Q: What does r2SCAN give for an isolated 1.3 nm thick (0001) slab of tantalum(III) nitride in No. 187 (9-atomic-layer slab, Ta termination on both surfaces, ordered Cl overlayer adsorbed on the upper one at a coverage of 6.7 atoms/nm², 300 K, current ∥ [11-20]) (remark: not checked against measurements; a slightly lower magnetic state may exist; the adsorbed atoms are so close that they probably repel and overlap; for the clean film: magnetic here, unlike the bulk, perhaps spuriously; for the clean film: functionals differ widely on its moments; for the clean film: not relaxed again in its lowest spin state; for the clean film: another spin state competes)?
A: The ballistic conductance ratio G/G_clean (same crystallographic direction) is 0.740.

Task: estimate the r²SCAN+rVV10 result for a surface Ta atom (bonded to 10 Ta, and to Cl of the adsorbate; level with the adsorbate-free surface's top heavy atom; one of 4 alike) beside the adsorbed product of the step HfCl4 → HfCl3* + Cl* on bare Ta(110) (coverage 0.81 per nm²) (remark: the product may have lower forms).
Answer: smallest bonded Ta–Ta distance 2.72 Å, largest bond length d(Ta–Ta) 3.49 Å and tantalum–chlorine bond distance to the adsorbate 2.52 Å

Q: What does r2SCAN give for a normal C–C bond with one extra Cl close to the SiO2/4H-SiC interface on the polar faces (model 4) (1.1 Å from the SiO2/4H-SiC(0001) Si-face interface (interface 1), on the 4H-SiC side) (remark: one site in one model; the passivant doesn't stay bonded at the defect; its depth differs with its charge; not checked against measurements)?
A: The passivation energy (negative if exothermic) relative to molecular Cl2, for EF at the 4H-SiC mid-gap is 0.60 eV and the passivation energy using HCl, liberating 1/2 H2, negative when exothermic, with EF at gap centre of 4H-SiC is 1.57 eV.

Q: What does r²SCAN+rVV10 give for the band of the symmetric Ti-Cl stretch of Cl bonded to Ru and Ti (mixed with the Ru-Cl stretch of Cl bonded to Ru and Ti; one mode per cell) at the reacting site before the step TiCl3* → TiCl2* + Cl* (earlier: TiCl4 dissociates at its bond to Cl) on Ru(0001) with no preadsorbed species (1.0 nm² surface cell) (remark: such values missed their lab check in r2SCAN+rVV10)?
A: The harmonic frequency is 310 1/cm.

Task: estimate the r2SCAN result for P(i) migration in nickel monosilicide in No. 62 (P substitutional on a Si site by kick-out in the ground state, highest saddle of [010] migration, P coordinated by 4 Si + 6 Ni).
Answer: net Bader charge of phosphorus -1.36 e and Bader atomic volume of phosphorus 13.9 Å3

Task: estimate the LDA result for wurtzite AlN with Mg on 16.7% of the cation sites and Zr on 16.7% of the cation sites ((0001) film at +2% biaxial strain, one quasi-random Al32Mg8Zr8N48 cell, uniform polarization reversal through the layered hexagonal structure) (remark: the same calculation in r2SCAN+rVV10 missed its lab check; real films switch at far lower fields).
Answer: intrinsic switching field from the maximum slope of the energy path, forward 12.9 MV/cm and intrinsic coercive field for backward switching, from the steepest slope of the energy path 12.2 MV/cm

Task: estimate the RPBE at r²SCAN's lattice result for a N–Zn defect pair (N(P)–Zn(Ga)) in cubic gallium monophosphide (-1 charge state, C_3v configuration).
Answer: ⟨d(N–Ga)⟩ (defect N, 3 neighbors, 64-site cell, 1 k-point) 2.023 Å

Task: estimate the harmonic transition-state theory on RPBE//rev-vdW-DF2 result for the reaction Co(iPr-dad)2* → Co(iPr-dad)* + iPr-dad* on Si-terminated CoSi2(111) precovered with 2.0 N(CH3)2 per nm² (1.49 nm² cell, iPr-dad: 1,4-diisopropyl-1,4-diazabutadiene) (remark: the barrier may be too high, as the path starts above the reactants' lowest state; DFT didn't follow the whole path; may be too fast, as any rise to the separated fragments isn't counted).
Answer: log10 of the reactive sticking coefficient at 300 °C, neglecting site blocking by the layer -51.8